First-principles data

1. NiCo<sub>3</sub>Fe<sub>2</sub>O<sub>8</sub> (R-3m): GGA-PBE net magnetization 0.8 μB/atom
2. VOCl (Pmmn), nanosheet, 1-layer-thick film: r2SCAN+rVV10 net magnetization 0.7 μB/atom
3. CoZnOS (P3m1): LDA net magnetization 0.7 μB/atom
4. hcp Ni (P63/mmc): vdW-DF-C09 net magnetization 0.6 μB/atom [experimental value: Ni (Fm-3m): saturation moment per atom 0.615 μB]
5. FeCo (R-3m), (11-20) slab, 7.5-Å-thick slab: GGA-PBEsol net magnetization 2.2 μB/atom
6. PdAg<sub>3</sub>Co<sub>4</sub> (R-3m): GGA-PBE net magnetization 0.9 μB/atom
7. CuAgCo<sub>2</sub> (P4mm), (1 1 0) slab, 7.6-Å-thick slab: r²SCAN net magnetization 0.9 μB/atom
8. L12 Pt<sub>3</sub>Mn: LDA (VWN) net magnetization 1.0 μB/atom [experimental value: saturation moment per atom 1.03 μB (Cu3Au type, 77 K)]